- HfAgSi2 (P4/nmm, #129): PET-OMAD-S (machine-learned potential) atomic volume 16 Å³ per atom